First-principles data

* AlN, V_Al–Hf_Al center, charge +1, spin 3/2, about Cs symmetry, nucleus: Al with 4 N at 1.87 to 1.89 Å, 1.89 Å from the atom with the most spin, mean of 2 alike: PBEsol on HSE06 geometries (remark: the ground state is unsure; the isotropic part lacks core polarization) isotropic component of the aluminum-27 hyperfine interaction -7.31 MHz, axial part b of the aluminum-27 hyperfine interaction (A∥ = A_iso + 2b) 0.42 MHz
* theta-Al2O3 in C2/m, N_O–Hf_Al center, charge -1, spin 1/2, on the Al site with 6 O at a mean 1.93 Å and the O site with 4 Al at a mean 1.93 Å, about Cs symmetry, nucleus: Al with 6 O at 1.83 to 2.02 Å, 4.44 Å from the atom with the most spin: HSE (remark: the isotropic part lacks core polarization) isotropic component of the aluminum-27 hyperfine interaction 39.0 MHz, axial part b of the aluminum-27 hyperfine interaction (A∥ = A_iso + 2b) 1.68 MHz